Computed values

Au2Ag3Zn6 in C2/m, monoclinic, (100) surface, slab thickness = 12.5 Å by r2SCAN+SOC -> N(E) within ~0.2 eV of E_F 0.277 states/eV per atom
Pt2PdIn4, (10-11) film, thickness ≈ 7 Å, indices referred to the ordered cell, Ga substituted for the outermost In by r2SCAN-L -> N(E) within ~0.2 eV of E_F 0.380 states/eV per atom
HfZr2Cu in P4/mmm, tetragonal, (110) surface, slab thickness = 8.9 Å by DFT (PBEsol) -> N(E) within ~0.2 eV of E_F 1.297 states/eV per atom
LaTaSi3 in P63/mmc, (11-20) surface, 9.3 Å film by r2SCAN+SOC -> N(E) within ~0.2 eV of E_F 0.648 states/eV per atom
AlSnS2 in I4/mcm, (100) surface, 3.9 Å film by r2SCAN+SOC (remark: doubtful) -> N(E) within ~0.2 eV of E_F 0.387 states/eV per atom
WPd5Cu4 in P4/mmm, tetragonal, (101) surface, slab thickness = 11.0 Å by r2SCAN meta-GGA -> N(E) within ~0.2 eV of E_F 0.593 states/eV per atom
TiFeP in P-62m, hexagonal, (10-10) surface, slab thickness = 5.1 Å by HSE06 hybrid DFT -> N(E) within ~0.2 eV of E_F 0.318 states/eV per atom, spin polarisation of the electronic states near the Fermi level -13.28 %, maximum local spin moment 2.971 Bohr magnetons
Zr3CoBi in P21/m, monoclinic, (001) surface, slab thickness = 13.9 Å by r2SCAN+rVV10 -> N(E) within ~0.2 eV of E_F 0.862 states/eV per atom
ScNbC2 in P63/mmc, hexagonal by r2SCAN+rVV10 -> N(E) within ~0.2 eV of E_F 0.170 states/eV per atom
Mg3TiNi4 in P4/mmm, tetragonal, (110) surface, slab thickness = 8.4 Å by HSE06 hybrid DFT -> N(E) within ~0.2 eV of E_F 0.446 states/eV per atom
Y2CuTe, (010) film, thickness ≈ 11 Å, indices referred to the ordered cell, S substituted for the outermost Te by HSE06 hybrid DFT -> N(E) within ~0.2 eV of E_F 0.531 states/eV per atom
FePdSb4 in P21/c, monoclinic, (001) surface, slab thickness = 6.4 Å by optB88-vdW -> N(E) within ~0.2 eV of E_F 0.629 states/eV per atom, spin polarisation of the electronic states near the Fermi level -17.46 %, maximum local spin moment 1.337 Bohr magnetons
ScHfNi in Pnma, orthorhombic, (001) surface, slab thickness = 11.4 Å by HSE06 hybrid DFT -> N(E) within ~0.2 eV of E_F 0.572 states/eV per atom
NbNiCuAl in F-43m, (110) surface, 4.2 Å film by HSE06 hybrid DFT -> N(E) within ~0.2 eV of E_F 0.636 states/eV per atom
kotulskite (PdTe) in P63/mmc, (10-10) surface, 10.8 Å film by HSE06 hybrid DFT -> N(E) within ~0.2 eV of E_F 0.393 states/eV per atom
Co2ZnSi in P4/mmm, tetragonal by optPBE-vdW -> N(E) within ~0.2 eV of E_F 0.539 states/eV per atom, average Fermi velocity 3.038 10⁵ m/s